Computed values

We ran HSE06 on S (P3<sub>2</sub>21, trigonal) (-3% uniaxial strain along [1-100]) and found that its calculated direct band gap is 3.128 eV. We ran LDA on RuNi<sub>3</sub> (Pmmn, orthorhombic) (+3.38% shear strain between [001] and [100]) and found that its calculated band gap is 0.00 eV. We ran PBEsol on ordered Sc<sub>0.75</sub>Ga<sub>0.25</sub>N (P-6m2, hexagonal) and found that its volume per atom is 12.7 Å3/atom. When Cd2TeSe (P-4m2) is calculated with mBJ, the calculated direct band gap is 1.625 eV.